We ran r2SCAN+rVV10 with PBEsol's Born charges and ε∞ on a rutile cell of 8 TiO₂ formula units in which 1 Ga and 1 P occupy Ti sites (Cm symmetry, lowest in energy of the configurations tested, zero-stress cell, axes as in ideal rutile (a ≤ b), single domain at constant strain and 0 K) (remark: this method missed its lab check; functionals give different space groups; the cell is polar, so this may be a frozen ferroelectric's response; its force constants are noisier than usual; undoped rutile TiO2 comes out much too soft) and found that its induced polarisation along the b axis at 1 MV/cm (softer polarity) is 7.49 μC cm⁻² and its b-axis energy storage density (ESD) at 1 MV/cm in the softer sense is 3.49 J/cm³.